Simulation summary

r2SCAN meta-GGA gives Nb2MoO8 (Cmm2) (remark: without LO-TO splitting) an ω_max(Γ) of 951 1/cm.
SevenNet-0 (machine-learned potential) gives Sc2NiAg (P4/mmm) a C44 of 21.04 GPa, a ν (Hill average) of 0.385, an aggregate compressional wave velocity VP of 4.366 km s⁻¹, a transverse wave speed cT in a polycrystalline solid of 1.886 km s⁻¹ and a Debye temperature ΘD from the average sound velocity of 241.1 K.
optB88-vdW gives TiMoCN (P-6) a density of states within about 0.4 eV of the Fermi energy of 0.453 states/eV per atom.
DFT-LDA gives gallium tantalate (GaTaO4) (F-43m) a mean high-frequency relative permittivity of 2.345, an isotropically averaged refractive index n(λ → ∞) of 1.531 and a birefringence (ne − no) of 0.000.